{"formula": "unsaturated bond on a Si atom bonded to three other Si atoms, close to the interface of HfO2 on Si(001)", "case": "0.7 Å into the Si from interface 2, the lower (001) face of Si against HfO2, total charge 0, reaction: Si-Cl + H2O → Si-OH + HCl", "xc": "HSE06", "remark": "one path at one site in one model; an end point may not be fully relaxed; not checked against measurements", "EIS − [E(neutral passivated site) + E(H2O, gas)] [eV]": 0.60, "ETS − [E(neutral passivated site) + E(H2O, gas)] [eV]": 1.53}
{"formula": "silicon dangling bond back-bonded to three carbon atoms near the interface of SiO2 with the (11-20) face of 4H-SiC", "case": "0.8 Å into the 4H-SiC from interface 1, total charge 0, reaction: Si-H + H2O → Si-OH + H2", "xc": "RPBE", "remark": "one path at one site in one model; the reactants have a lower arrangement; not checked against measurements", "EIS − [E(neutral passivated site) + E(H2O, gas)] [eV]": 0.57}